Formula; Space group; Case; Method; Remark; Result; experiment
(010) monoclinic HNaO surface; P21/m, #11; t_film = 5.1 Å; r2SCAN+D4; doubtful: it includes the strain energy of another functional's geometry; surface energy 0.62 J/m2; -
ordered SrHf0.5Zr0.5O3; P4/mbm, #127; neutral zirconium-on-hafnium antisite defect (ZrHf), 40-atom simulation cell, with respect to the elemental phases; LAK; doubtful: it includes the strain energy of another functional's geometry; formation energy 0.57 eV; -
CdCuGe; Ima2, #46; substitutional bismuth on the germanium site (BiGe), 1 of 8 replaced; PBEsol+D3(BJ); -; density of states within about 0.4 eV of the Fermi level 0.350 states/eV per atom; -
ScGaO3; C2/m; (100) surface, 18.8 Å film; MACE-MPA-0 (machine-learned potential); -; surface energy 0.54 J/m2; -
BiSbSnTe4; R3m, #160; two-dimensional (2D) nanosheet, 2L; WC; -; theoretical smallest direct gap 0.459 eV; -
Sn2Si3Ge5; C2; -; r2SCAN+rVV10; doubtful: it includes the strain energy of another functional's geometry; formation energy 0.04 eV/atom; -
ordered Hf0.8Zr0.2N; Immm, #71; -; DFT (PBEsol); -; volume 11.5 Å³/atom; -
Ti5Al2C3; R-3m; -; DFT (PBE); -; density of states within about 0.4 eV of the Fermi level 0.337 states/eV per atom; -
ordered Sb2Se0.5S0.5Te2; P1, #1; -; DFT (r2SCAN); -; "lattice constant a 4.202 Å; lattice constant b 7.341 Å; lattice constant c 10.92 Å"; -
AgNi; R-3m, #166; -; EAM (force field); -; volume 14.6 Å³/atom; -
As2Ni; -; slab model of the (111) surface, thickness ≈ 10 Å; DFT (PBE); -; work function 4.75 eV; -
(100) ordered Hf0.5Zr0.5O2 surface; Pmmn, #59; t_film = 3.6 Å; r2SCAN+D3(BJ); -; theoretical band gap 4.18 eV; -
(101) AlPt surface; P4/mmm, #123; t_film = 12.8 Å; DFT (PBE); -; "mean distance to the nearest neighbour 2.612 Å; distance between the film's outermost nuclei 10.78 Å; shortest distance between two atoms 2.532 Å"; -
(100) MgO surface; P42/mnm, #136; t_film = 13.9 Å; r2SCAN+D4; -; ionization potential 5.76 eV; MgO (rock-salt, Fm-3m): ionisation energy = 6.7 eV ((100) face)
CCdSiTe; P3m1, #156; -; PET-OMat-S (machine-learned potential); -; volume 22.8 Å³/atom; -
PtNiGeSi; -; (110) film, about 7 Å thick ({110} on the underlying tetragonal axes), with Hf for the outermost Ge; DFT (PBE); -; theoretical band gap 0.00 eV; -